Calculated properties

Within DD-r2SCAN, a defect pair of an interstitial N atom and an interstitial H atom (N_i–H_i) in baddeleyite-type hafnium oxide (spin state with total moment 1 μB for defect charge -1 and 0 μB for defect charge -2, metastable form of the defect at charge -2) (remark: one charge is never the lowest (negative U); the same atoms are lower as another defect; such values missed their lab check) is found to have a photon energy of vertical emission on electron capture at charge -1, if radiative of 1.47 eV and a vertical excitation energy from the defect level to the CBM, initial charge state -2 of 4.86 eV.